Simulation summary

Calculations on MnCo (P4/nmm, no. 129) with r2SCAN yield a formation energy per atom of -0.12 eV per atom.
With r2SCAN, we obtain for ZrW2O8 (C2/c) a formation energy per atom of -2.67 eV per atom.
With r2SCAN+D4, we obtain for Al7SbC32N16H32Br24 (C2, no. 5) a formation energy per atom of -0.36 eV per atom.
With r2SCAN+rVV10, we obtain for rocksalt InN a formation energy per atom of -0.02 eV per atom. Experimentally, InN (wurtzite, P63mc) has a formation enthalpy of -4.6 kcal/mol (298 K).
With r2SCAN, we obtain for CoS (F-43m, no. 216) a formation energy per atom of -0.51 eV per atom. Measurements on CoS (α) find a formation enthalpy of -19.8 kcal/mol (298 K).
With r2SCAN, we obtain for Y4Fe3Al16 (P4/mmm, no. 123) a formation energy per atom of -0.38 eV per atom.
Calculations on Zr2V2FeCo (P21/m, no. 11) with r2SCAN yield a formation energy per atom of -0.12 eV per atom.
With r2SCAN+rVV10, we obtain for Hg2CdS3 (Cc, no. 9) a formation energy per atom of -0.39 eV per atom.
With r2SCAN, we obtain for Zr27Ti26GeC54 (P-1, no. 2) a formation energy per atom of -0.87 eV per atom.
With r2SCAN+rVV10, we obtain for Cu3SI (Pnma, no. 62) a formation energy per atom of -0.13 eV per atom.
With r2SCAN+rVV10, we obtain for K2HgSnTe4 (I-42m, no. 121) a formation energy per atom of -0.69 eV per atom.
With r2SCAN, we obtain for BaRu2Sb2 (I4/mmm) a formation energy per atom of -0.53 eV per atom.
Calculations on ordered Mg0.5Hg0.5Te (R3m, no. 160) with HSEsol yield a formation energy per atom of -0.63 eV per atom.
With r2SCAN, we obtain for Na3W2N5 (I41) a formation energy per atom of -0.59 eV per atom.
Calculations on Na2TiP2 (Ibam, no. 72) with optB86b-vdW yield a formation energy per atom of -0.61 eV per atom.
Calculations on Zr4SnC2 (Cmcm, no. 63) with r2SCAN yield a formation energy per atom of -0.79 eV per atom.
Calculations on MgMnTe2 (P-3m1, no. 164) with r2SCAN+rVV10 yield a formation energy per atom of -0.76 eV per atom.
Calculations on Zn2GaO2N (Cmc21) with r2SCAN yield a formation energy per atom of -1.30 eV per atom.
With r2SCAN+rVV10, we obtain for La4Si2I (R-3m, no. 166) a formation energy per atom of -0.84 eV per atom.
With r2SCAN, we obtain for Cu2GeTeS2 (Imm2, no. 44) a formation energy per atom of -0.30 eV per atom.
Calculations on In3Se (R-3m, no. 166) with r2SCAN+rVV10 yield a formation energy per atom of -0.28 eV per atom.
With r2SCAN, we obtain for Mg2InSbO6 (R3, no. 146) a formation energy per atom of -2.25 eV per atom.
Calculations on Ge8Se7S (P-1) with r2SCAN+rVV10 yield a formation energy per atom of -0.22 eV per atom.
Calculations on ScSCl (Pmmn, no. 59) with optB86b-vdW yield a formation energy per atom of -2.19 eV per atom.
Calculations on K2CdSnO4 (Pmn21, no. 31) with r2SCAN+rVV10 yield a formation energy per atom of -1.60 eV per atom.
Calculations on BaGa2As2 (P2/m, no. 10) with r2SCAN+rVV10 yield a formation energy per atom of -0.79 eV per atom.
Calculations on RbNa2CrO4 (I-42m) with r2SCAN+U yield a formation energy per atom of -1.98 eV per atom.
With r2SCAN, we obtain for Sc7NbB16 (P6/mmm) a formation energy per atom of -0.93 eV per atom.
With r2SCAN, we obtain for AuHg (Pm-3m) a formation energy per atom of 0.11 eV per atom.
Calculations on Cu2ZnSiSe4 (Pmn21) with r2SCAN+rVV10 yield a formation energy per atom of -0.47 eV per atom.
With r2SCAN+rVV10, we obtain for Ag2HgSiSeS3 (Pmn21, no. 31) a formation energy per atom of -0.38 eV per atom.
Calculations on Ba2ZnSe3 (Pnma) with r2SCAN+rVV10 yield a formation energy per atom of -1.89 eV per atom.